Computed values

* SnPt$_{2}$Se$_{3}$ in P$\bar{3}$m1: r2SCAN calculated electronic band gap 0.0 eV
* GaZnSr in C2/m: r2SCAN plasma frequency 3.81 eV, Fermi-surface rms average of v$_{F}$ 5.19 ×10⁵ m/s, ρ$_{0λ}$ product 19.5 ×10⁻¹⁶ Ω m², ω$_{p}$,min 2.89 eV, maximum plasma frequency 4.22 eV, resistivity × MFP along the best axis 15.9 ×10⁻¹⁶ Ω m²